Simulation summary

## Al3Ti (space group I4/mmm), free-standing 1.02 nm diameter [100] nanowire, D022 structure, 20 atoms per repeat, as Al15Ti5
r2SCAN results
remark: magnetic here, unlike the bulk, perhaps spuriously; functionals differ widely on its moments; a lower magnetic state may have been missed
DOS at EF: 0.568 states/(eV atom)

## palladium silicide (PdSi) (space group Pnma), free-standing 0.61 nm thick (001) film, 8 atomic layers, both faces Si-terminated and cut 0.73 Å above the next Pd layer
PBEsol + non-self-consistent spin-orbit coupling on rescaled r2SCAN geometries results
DOS at EF: 0.433 states/(eV atom)

## CuAl2 (space group I4/mcm), free-standing 0.75 nm thick (101) film, 12 atomic layers, both faces Al-terminated and cut 0.34 Å above the next Cu layer, with 4.3 Cl atoms/nm² adsorbed in an ordered layer on the top face
r2SCAN results
Fermi-level DOS normalized per conductor atom: 0.467 states/(eV atom)

## zirconium silicide (ZrSi2) (space group Cmcm), free-standing 4.71 nm thick (010) film, 31 atomic layers, both faces Si-terminated and cut 2.14 Å above the next Zr layer
PBEsol on rescaled r2SCAN geometries results
DOS at EF: 0.310 states/(eV atom)

## RuAl intermetallic (space group Pm-3m), randomly placed Ge atoms on Al sites, 11.8 per 100 lattice sites, or 24% of the Al sites
LDA on PBEsol geometries results
DOS at EF: 0.72 states/(eV atom)

## Pd2Al3 intermetallic (space group P-3m1), free-standing 3.1 nm thick (0001) film, 30 atomic layers, both faces Al-terminated and cut 1.02 Å above the next Pd layer
PBEsol on rescaled r2SCAN geometries results
DOS at EF: 0.252 states/(eV atom)

## TaN (space group P-6m2), free-standing 0.72 nm thick (0001) film, 5 atomic layers, both faces Ta-terminated, with 6.7 H atoms/nm² adsorbed in an ordered layer on the top face
PBEsol on rescaled r2SCAN geometries results
remark: functionals differ widely on its moments
Fermi-level DOS normalized per conductor atom: 0.322 states/(eV atom)

## Mo (space group Im-3m), randomly placed Mg atoms on Mo sites, 3.0 per 100 lattice sites
PBEsol results
DOS at EF: 0.54 states/(eV atom)